Computed values

Compound; Functional; Log10 of the forward rate constant in s⁻¹ (200 °C); Log10 of the forward rate constant in s⁻¹ (300 °C); Log10 of the forward rate constant in s⁻¹ (400 °C); Log10 of the backward rate constant in s⁻¹ (300 °C, per site at unit coverages)
surface reaction Mo(N(CH3)2)_ads → Mo_ads + N(CH3)2_ads on Mo(110); harmonic transition-state theory on RPBE//rev-vdW-DF2; 7.1; 8.1; 8.8; 7.2